Formula	Symmetry	Case	Functional	Remark	Result
3C-SiC	F-43m	B on Si's site, 3C polytype, charge 0, spin 1/2, about C3v symmetry, nucleus: Si with 4 C at 1.88 to 1.91 Å, 4.9 Å from the atom with the most spin, mean of 3 alike	hybrid DFT (HSE06)	the isotropic part lacks core polarization	A<sub>iso</sub>(²⁹Si) -4.41 MHz; axial component b of the ²⁹Si hyperfine tensor (A∥ = a + 2b) -2.29 MHz
indium gallium oxide (amorphous, 2 In per 1 Ga)	-	O atom (of those within 4 Å) whose 1s level changes most at an O vacancy (charge +2)	LAK on r²SCAN geometries	such values missed their lab check; a learned potential made the glass; some sites aren't minima in HSE06; some sites include a lasting rearrangement of the glass	average magnitude of C_Q = e²qQ/h for ¹⁷O across 7 sites 3.64 MHz; smallest absolute ¹⁷O quadrupole coupling constant C_Q among 7 sites 2.37 MHz; greatest magnitude of C_Q = e²qQ/h for ¹⁷O among 7 sites 5.54 MHz; site-to-site variation in the absolute ¹⁷O quadrupole coupling constant C_Q (1σ, 7 sites) 1.20 MHz
orthorhombic Hf0.5Zr0.5O2(100) on amorphous Al2O3	-	Al atom (bonded to 5 O at 1.81 to 1.98 Å; 2.3 Å into the amorphous Al2O3 from the interface) in a stack	r²SCAN ΔSCF on HSE06 geometries	atoms' shifts narrowly missed their lab check; one small model of the interface; the alloy is an ordered stand-in; the frozen core made Al's shifts 12% off in test molecules	core-level shift (CLS) of Al 2p from its mean binding energy at interior sites of the amorphous Al<sub>2</sub>O<sub>3</sub> 0.56 eV
Lu6Ni2Ga	Immm	r2SCAN structure, axes a < b < c	r²SCAN + SOC	-	Fermi velocity averaged over the Fermi surface 2.07 ×10⁵ m/s